{"formula": "bare Cu(111) versus hydroxylated monoclinic HfO2(-111), with 2.3 terminal OH and 2.3 bridging OH per nm²", "case": "initial uptake of (cyclopentadienyl)tris(dimethylamido)hafnium with no inhibitor, precursor at 10 Pa", "xc": "transition-state theory on r2SCAN+rVV10 (no better than guessing on published processes)", "remark": "this method missed its lab check on sticking probabilities; first steps on ideal surfaces, not a film's selectivity; this approach missed its lab check on selectivity; uptake on Cu(111) may be too high", "log10 of the uptake rate on Cu(111) over that on crystalline HfO2 (150 °C)": 0.0, "log10 of the uptake rate on Cu(111) over that on crystalline HfO2 (250 °C)": -0.1, "log10 of the uptake rate on Cu(111) over that on crystalline HfO2 (350 °C)": -0.7}